[r2SCAN] Ru₃Co₂Al₅ in R3̄m: optical reflectance for 589 nm light = 41.63 %, refractive index at a wavelength of 589 nm = 2.971, Im(ñ) at 589 nm = 2.143, refractive index at a wavelength of 193 nm = 2.533, Im(ñ) at 193 nm = 1.468